First-principles data

a-InGaZnO4, In atom (bonded to 4 O and 1 H; to 5 O without the defect; 2.00 Å from the defect) at interstitial H (charge -1; as H on metal; nearest metals Ga at 1.8 Å, In at 2.0 Å, Zn at 2.3 Å, Ga at 2.9 Å and In at 3.2 Å) / r²SCAN (remark: not checked against measurements; a learned potential made the glass; usually not the lowest form at this charge; includes a lasting rearrangement of the glass; without the cell's charged background, about 0.2 eV higher per unit of positive charge; with the core hole its sign may differ) / In 1s XPS binding energy shift (initial-state approximation) referenced to the mean of all In sites in the defect-free film 0.36 eV / initial-state chemical shift of the In 1s XPS binding energy from the same atom's defect-free value -0.37 eV
a-SiO2 (4.1 OH/nm²), reaction O-[C3H9Si]* + Hf(MeCp)2Me2 → O-Hf(MeCp)2Me* + [C3H9Si]Me (Hf(MeCp)2Me2 = dimethylbis(methylcyclopentadienyl)hafnium) at a full inhibitor layer of (dimethylamino)trimethylsilane (bound by SiMe3(NMe2) + H* → SiC3H9* + C2H7N; 2.8 per nm²), 1.45 nm² slab cell, gas phase at 10 Pa / transition-state theory on ωB97M-V//r2SCAN+rVV10 (remark: not checked against measurements; a higher saddle may lie on the way; one patch of a glass that a learned potential made; the slab has a lower form; with estimated vibrations) / lg(r_net / s⁻¹) per site, competing pathways excluded, T = 150 °C -31.0 / lg(r_net / s⁻¹) per site, competing pathways excluded, T = 250 °C -25.5 / lg(r_net / s⁻¹) per site, competing pathways excluded, T = 350 °C -21.8
Hf(NEt2)4 adsorbed on amorphous HfO2 with 6.7 OH per nm², coverage 0.42 per nm², intact / r2SCAN+rVV10 (remark: one small patch, and a learned potential made the glass; at best metastable, as a reacted form is lower in r2SCAN+rVV10) / Bader charge on the adsorbate (net, positive for electron loss) 0.04 e / adsorbate-induced shift of the vacuum level -0.18 eV